Task: estimate the DFT (r2SCAN) result for a (10-4) slab of In4Sn3O12 (space group P1) (outermost layer O, subsurface 4 O, from the bulk band edges).
Answer: E_vac − E_CBM 5.4 eV